Relaxed structures from a DFT study of cleavage through a sheet of Pd on Cu sites in the (100) plane of Cu (Fm-3m); 3.92 Pd per nm² or 1 per 4 primitive cells of the plane, neutral cell, cut between atomic planes 1.79 Å apart

They can include metastable forms, forms that only their symmetry keeps from distorting, and reference structures, such as a clean host or a free molecule. Many lattices were held, and may come from another functional. Learned potentials proposed many of the starting structures, and made any amorphous part.

A slab (31 Cu and 1 Pd atoms), relaxed in r2SCAN with the first 8 atoms held:
32
Lattice="5.0534 0 0 0 5.0534 0 0 0 25" pbc="T T F"
Cu 0 0 11.61
Cu 2.527 0 11.61
Cu 0 2.527 11.61
Cu 2.527 2.527 11.61
Cu 1.263 1.264 13.397
Cu 3.79 1.264 13.397
Cu 1.263 3.79 13.397
Cu 3.79 3.79 13.397
Cu 1.264 1.265 6.288
Cu 3.789 1.265 6.288
Cu 1.264 3.789 6.288
Cu 3.789 3.789 6.288
Cu 0 0 8.024
Cu 2.527 0 8.021
Cu 0 2.527 8.021
Cu 2.527 2.527 8.023
Cu 1.263 1.264 9.819
Cu 3.79 1.264 9.819
Cu 1.263 3.79 9.819
Cu 3.79 3.79 9.819
Cu 0 0 15.188
Cu 2.527 0 15.186
Cu 0 2.527 15.186
Cu 2.527 2.527 15.199
Cu 1.265 1.266 16.991
Cu 3.788 1.266 16.991
Cu 1.265 3.788 16.991
Cu 3.788 3.788 16.991
Cu 2.527 2.527 18.739
Cu 2.527 0 18.754
Cu 0 2.527 18.754
Pd 0 0 18.886

A periodic cell of the crystal with a sheet of the guest (Cu31Pd), relaxed in r2SCAN with its height free:
{"group": "P4/mmm", "cell": {"a": 5.053, "c": 14.446}, "sites": [["Cu", "1a", 0, 0, 0], ["Cu", "1c", 0.5, 0.5, 0], ["Cu", "1d", 0.5, 0.5, 0.5], ["Cu", "2e", 0, 0.5, 0.5], ["Cu", "2f", 0, 0.5, 0], ["Cu", "2g", 0, 0, 0.2485], ["Cu", "2h", 0.5, 0.5, 0.2474], ["Cu", "4i", 0, 0.5, 0.2477], ["Cu", "8r", 0.2498, 0.2498, 0.1238], ["Cu", "8r", 0.2529, 0.2529, 0.3717], ["Pd", "1b", 0, 0, 0.5]]}
